DFT results

* MgZnAl<sub>4</sub>O<sub>8</sub> (space group Amm2): DFT-HSE06 (remark: doubtful: it includes the strain energy of another functional's geometry) energy of mixing from MgAl2O4 and ZnAl2O4 in the Cmcm structure -0.024 meV/atom